Calculated properties

## orthorhombic HgZn$_5$SiO$_8$ (space group Immm, #71)
HSE06 hybrid DFT results
onset of the high-absorption region (α ≥ 10/μm): 4.082 eV
optical reflectivity at a wavelength of 589 nm: 12.39 %
refractive index n (λ = 589 nm): 2.087
extinction coefficient at 589 nm: 0.007
refractive index n (λ = 193 nm): 1.942
extinction coefficient at 193 nm: 0.596

## monoclinic Mg$_3$SrGe$_8$O$_{20}$ (space group Pm, #6)
DFT (PBEsol) results
onset of the high-absorption region (α ≥ 10/μm): 4.261 eV
optical reflectivity at a wavelength of 589 nm: 11.98 %
refractive index n (λ = 589 nm): 2.059
extinction coefficient at 589 nm: 0.000
refractive index n (λ = 193 nm): 2.198
extinction coefficient at 193 nm: 0.588

## cubic potassium niobium oxide, +3% uniaxial strain along [001]
AM05 results
onset of the high-absorption region (α ≥ 10/μm): 2.115 eV
optical reflectivity at a wavelength of 589 nm: 31.07 %
refractive index n (λ = 589 nm): 3.456
extinction coefficient at 589 nm: 0.445
refractive index n (λ = 193 nm): 1.729
extinction coefficient at 193 nm: 0.694
expt.: unstrained KNbO3 (Amm2): refractive index = 2.2912 (single crystal, at 600 nm)

## tetragonal HfCdF$_6$ (space group P4/mmm, #123), P4/mmm order with 33% unlike pairs
r2SCANh results
onset of the high-absorption region (α ≥ 10/μm): 7.206 eV
optical reflectivity at a wavelength of 589 nm: 2.725 %
refractive index n (λ = 589 nm): 1.395
extinction coefficient at 589 nm: 0.000
refractive index n (λ = 193 nm): 1.608
extinction coefficient at 193 nm: 0.047

## Pb2HgO2Cl2 (space group C2/m), +2.4% biaxial strain in the (010) plane
DFT-LDA results
onset of the high-absorption region (α ≥ 10/μm): 3.044 eV
optical reflectivity at a wavelength of 589 nm: 20.50 %
refractive index n (λ = 589 nm): 2.655
extinction coefficient at 589 nm: 0.000
refractive index n (λ = 193 nm): 2.206
extinction coefficient at 193 nm: 1.631

## cubic RhLiK$_2$F$_6$ (space group Fm$\bar{3}$m, #225)
r2SCANh results
onset of the high-absorption region (α ≥ 10/μm): 7.003 eV
optical reflectivity at a wavelength of 589 nm: 4.866 %
refractive index n (λ = 589 nm): 1.566
extinction coefficient at 589 nm: 0.000
refractive index n (λ = 193 nm): 1.871
extinction coefficient at 193 nm: 0.000

## Si (space group P42/mnm)
r2SCAN meta-GGA results
onset of the high-absorption region (α ≥ 10/μm): 2.245 eV
optical reflectivity at a wavelength of 589 nm: 37.72 %
refractive index n (λ = 589 nm): 4.162
extinction coefficient at 589 nm: 0.291
refractive index n (λ = 193 nm): 1.198
extinction coefficient at 193 nm: 2.737
expt.: Si (Fd-3m): refractive index = 3.5 (mid-infrared)

## cubic ordered TiRhSb$_{0.75}$As$_{0.25}$ (space group P$\bar{4}$3m, #215)
DFT-LDA results
onset of the high-absorption region (α ≥ 10/μm): 1.762 eV
optical reflectivity at a wavelength of 589 nm: 62.70 %
refractive index n (λ = 589 nm): 6.383
extinction coefficient at 589 nm: 3.732
refractive index n (λ = 193 nm): 1.491
extinction coefficient at 193 nm: 2.208

## monoclinic CaGeP$_2$O$_8$ (space group C2/c, #15)
r2SCAN meta-GGA results
onset of the high-absorption region (α ≥ 10/μm): 6.223 eV
optical reflectivity at a wavelength of 589 nm: 6.994 %
refractive index n (λ = 589 nm): 1.719
extinction coefficient at 589 nm: 0.000
refractive index n (λ = 193 nm): 2.028
extinction coefficient at 193 nm: 0.240

## tetragonal ScLiK$_2$Br$_6$ (space group P4/mcc, #124)
r2SCAN meta-GGA results
onset of the high-absorption region (α ≥ 10/μm): 3.264 eV
optical reflectivity at a wavelength of 589 nm: 10.95 %
refractive index n (λ = 589 nm): 1.989
extinction coefficient at 589 nm: 0.000
refractive index n (λ = 193 nm): 2.183
extinction coefficient at 193 nm: 0.540

## monoclinic ordered Sn$_{0.5}$Si$_{2.5}$N$_4$ (space group Pm, #6)
DD-RSH-CAM results
onset of the high-absorption region (α ≥ 10/μm): 6.495 eV
optical reflectivity at a wavelength of 589 nm: 10.27 %
refractive index n (λ = 589 nm): 1.943
extinction coefficient at 589 nm: 0.000
refractive index n (λ = 193 nm): 2.340
extinction coefficient at 193 nm: 0.137

## HgBrI (space group Cmc21), at 4 GPa
SG4 results
onset of the high-absorption region (α ≥ 10/μm): 2.078 eV
optical reflectivity at a wavelength of 589 nm: 33.37 %
refractive index n (λ = 589 nm): 3.653
extinction coefficient at 589 nm: 0.526
refractive index n (λ = 193 nm): 1.965
extinction coefficient at 193 nm: 1.251

## rhombohedral PbLa$_2$I$_2$ (space group R$\bar{3}$m, #166), -1% biaxial strain in the (001) plane
r2SCAN+D3(BJ) results
onset of the high-absorption region (α ≥ 10/μm): 0.704 eV
optical reflectivity at a wavelength of 589 nm: 24.54 %
refractive index n (λ = 589 nm): 2.610
extinction coefficient at 589 nm: 0.896
refractive index n (λ = 193 nm): 1.546
extinction coefficient at 193 nm: 1.793

## monoclinic Ga$_2$MgTe$_4$ (space group C2, #5)
r2SCAN meta-GGA results
onset of the high-absorption region (α ≥ 10/μm): 2.332 eV
optical reflectivity at a wavelength of 589 nm: 31.80 %
refractive index n (λ = 589 nm): 3.585
extinction coefficient at 589 nm: 0.078
refractive index n (λ = 193 nm): 1.514
extinction coefficient at 193 nm: 2.229

## orthorhombic Pb$_4$O$_2$TeSe (space group Amm2, #38)
r2SCAN+rVV10 results
onset of the high-absorption region (α ≥ 10/μm): 1.479 eV
optical reflectivity at a wavelength of 589 nm: 39.36 %
refractive index n (λ = 589 nm): 3.788
extinction coefficient at 589 nm: 1.436
refractive index n (λ = 193 nm): 1.006
extinction coefficient at 193 nm: 1.690

## rhombohedral TiAl$_2$BaO$_6$ (space group R$\bar{3}$, #148), on the lattice of BaAl2HfO6
HSE06 hybrid DFT results
onset of the high-absorption region (α ≥ 10/μm): 4.961 eV
optical reflectivity at a wavelength of 589 nm: 8.820 %
refractive index n (λ = 589 nm): 1.845
extinction coefficient at 589 nm: 0.000
refractive index n (λ = 193 nm): 1.930
extinction coefficient at 193 nm: 0.418

## Bi6O8Te (space group R-3)
evGW0@r2SCAN results
onset of the high-absorption region (α ≥ 10/μm): 3.225 eV
optical reflectivity at a wavelength of 589 nm: 20.17 %
refractive index n (λ = 589 nm): 2.630
extinction coefficient at 589 nm: 0.000
refractive index n (λ = 193 nm): 1.948
extinction coefficient at 193 nm: 1.530

## CuAu-ordered copper indium disulfide (space group P$\bar{4}$m2, #115), +0.8% biaxial strain in the (001) plane
r2SCAN meta-GGA results
onset of the high-absorption region (α ≥ 10/μm): 1.894 eV
optical reflectivity at a wavelength of 589 nm: 25.80 %
refractive index n (λ = 589 nm): 2.865
extinction coefficient at 589 nm: 0.711
refractive index n (λ = 193 nm): 2.066
extinction coefficient at 193 nm: 1.955
expt.: unstrained CuInS2 (chalcopyrite, I-42d): refractive index = 2.6

## Na4Y2ScInS8 (space group C2/m), +1% biaxial strain in the (100) plane
DFT (PBEsol) results
onset of the high-absorption region (α ≥ 10/μm): 2.550 eV
optical reflectivity at a wavelength of 589 nm: 24.18 %
refractive index n (λ = 589 nm): 2.932
extinction coefficient at 589 nm: 0.083
refractive index n (λ = 193 nm): 1.998
extinction coefficient at 193 nm: 1.779

## trigonal Zn$_5$HgS$_5$Se (space group P3m1, #156)
AM05 results
onset of the high-absorption region (α ≥ 10/μm): 2.952 eV
optical reflectivity at a wavelength of 589 nm: 22.96 %
refractive index n (λ = 589 nm): 2.818
extinction coefficient at 589 nm: 0.232
refractive index n (λ = 193 nm): 2.507
extinction coefficient at 193 nm: 1.860

## Li2Ge2Se3 (space group C2/m)
DFT (PBEsol) results
onset of the high-absorption region (α ≥ 10/μm): 1.463 eV
optical reflectivity at a wavelength of 589 nm: 48.61 %
refractive index n (λ = 589 nm): 4.431
extinction coefficient at 589 nm: 2.234
refractive index n (λ = 193 nm): 1.338
extinction coefficient at 193 nm: 1.770

## Ni2In-type calcium dihydride (space group P6$_3$/mmc, #194), started as P63/mmc
r2SCAN meta-GGA results
onset of the high-absorption region (α ≥ 10/μm): 2.988 eV
optical reflectivity at a wavelength of 589 nm: 16.16 %
refractive index n (λ = 589 nm): 2.344
extinction coefficient at 589 nm: 0.000
refractive index n (λ = 193 nm): 1.251
extinction coefficient at 193 nm: 1.795

## tetragonal ordered SrHf$_{0.5}$Ti$_{0.5}$O$_3$ (space group P4/mmm, #123)
HSE06 hybrid DFT results
onset of the high-absorption region (α ≥ 10/μm): 4.744 eV
optical reflectivity at a wavelength of 589 nm: 12.16 %
refractive index n (λ = 589 nm): 2.071
extinction coefficient at 589 nm: 0.000
refractive index n (λ = 193 nm): 1.921
extinction coefficient at 193 nm: 0.647

## tetragonal distrontium stannate (Sr$_2$SnO$_4$) (space group P4$_2$/ncm, #138)
PBEsol0 results
onset of the high-absorption region (α ≥ 10/μm): 6.138 eV
optical reflectivity at a wavelength of 589 nm: 8.391 %
refractive index n (λ = 589 nm): 1.816
extinction coefficient at 589 nm: 0.000
refractive index n (λ = 193 nm): 2.167
extinction coefficient at 193 nm: 0.208

## tetragonal CdBa$_2$Se$_2$F$_2$ (space group P$\bar{4}$m2, #115), +3.6% shear strain between [100] and [001]
mBJ results
onset of the high-absorption region (α ≥ 10/μm): 3.961 eV
optical reflectivity at a wavelength of 589 nm: 13.13 %
refractive index n (λ = 589 nm): 2.136
extinction coefficient at 589 nm: 0.000
refractive index n (λ = 193 nm): 1.830
extinction coefficient at 193 nm: 1.507

## LuCuO3 (space group Pbcm)
HSE06 hybrid DFT results
onset of the high-absorption region (α ≥ 10/μm): 2.860 eV
optical reflectivity at a wavelength of 589 nm: 22.19 %
refractive index n (λ = 589 nm): 2.781
extinction coefficient at 589 nm: 0.000
refractive index n (λ = 193 nm): 1.546
extinction coefficient at 193 nm: 0.537

## Fr2PtF6 (space group Fm-3m), on the lattice of Fr2NiF6
DFT (PBEsol) results
onset of the high-absorption region (α ≥ 10/μm): 5.081 eV
optical reflectivity at a wavelength of 589 nm: 7.305 %
refractive index n (λ = 589 nm): 1.741
extinction coefficient at 589 nm: 0.000
refractive index n (λ = 193 nm): 3.063
extinction coefficient at 193 nm: 1.728

## orthorhombic bismuth orthoniobate (BiNbO$_4$) (space group Cmcm, #63), on the lattice of BiVO4
DFT (PBEsol) results
onset of the high-absorption region (α ≥ 10/μm): 3.663 eV
optical reflectivity at a wavelength of 589 nm: 17.25 %
refractive index n (λ = 589 nm): 2.421
extinction coefficient at 589 nm: 0.000
refractive index n (λ = 193 nm): 2.584
extinction coefficient at 193 nm: 1.497

## CsAlSe2 (space group Immm), at 8 GPa
TPSSh results
onset of the high-absorption region (α ≥ 10/μm): 4.398 eV
optical reflectivity at a wavelength of 589 nm: 16.05 %
refractive index n (λ = 589 nm): 2.337
extinction coefficient at 589 nm: 0.000
refractive index n (λ = 193 nm): 2.908
extinction coefficient at 193 nm: 1.389

## hexagonal diarsenic trioxide (As$_2$O$_3$) (space group P6$_3$mc, #186), at 12 GPa
mBEEF results
onset of the high-absorption region (α ≥ 10/μm): 2.858 eV
optical reflectivity at a wavelength of 589 nm: 26.97 %
refractive index n (λ = 589 nm): 3.151
extinction coefficient at 589 nm: 0.168
refractive index n (λ = 193 nm): 2.250
extinction coefficient at 193 nm: 2.090
expt.: As2O3 (claudetite) at ambient pressure: refractive index = 1.92 (biaxial crystal)

## Ga2SeSTe (space group Cc), +4.5% shear strain between [010] and [001]
DFT-LDA results
onset of the high-absorption region (α ≥ 10/μm): 2.322 eV
optical reflectivity at a wavelength of 589 nm: 29.84 %
refractive index n (λ = 589 nm): 3.380
extinction coefficient at 589 nm: 0.294
refractive index n (λ = 193 nm): 1.766
extinction coefficient at 193 nm: 1.989

## K2NiF4-type dicalcium germanate (space group I4/mmm, #139)
DD-RSH-CAM results
onset of the high-absorption region (α ≥ 10/μm): 7.763 eV
optical reflectivity at a wavelength of 589 nm: 7.794 %
refractive index n (λ = 589 nm): 1.775
extinction coefficient at 589 nm: 0.000
refractive index n (λ = 193 nm): 1.987
extinction coefficient at 193 nm: 0.000